Within DFT (r2SCAN), a primary knock-on boron atom in BN (boron nitride) [#216] (74 eV PKA bonded to 4 N, 184-atom supercell, 0 K, recoil along [0.34 0.92 -1], 49° from the direction to a bonded neighbor, impact parameter 0.6 Å relative to the B atom 2.5 Å ahead, single trajectory) (remark: not checked against measurements) is found to have a max. PE over trajectory frames (perfect lattice taken as zero) of 55.78 eV.
Within r2SCAN molecular dynamics, a primary knock-on gallium atom in GaP (gallium(III) phosphide) [#216] (13.1 eV PKA bonded to 4 P, 144-atom supercell, 0 K, recoil along [-1 1 0.2], 43° from the direction to a bonded neighbor, impact parameter 0.5 Å relative to the Ga atom 3.8 Å ahead, single trajectory) is found to have an excess potential energy over the defect-free crystal at t = 6.77 fs of 0.79 eV, an excess potential energy over the defect-free crystal at t = 8.7 fs of 1.24 eV, an excess potential energy over the defect-free crystal at t = 12.68 fs of 2.23 eV, an excess potential energy over the defect-free crystal at t = 19.11 fs of 3.08 eV, an excess potential energy over the defect-free crystal at t = 26.09 fs of 3.57 eV and an excess potential energy over the defect-free crystal at t = 39.08 fs of 5.85 eV.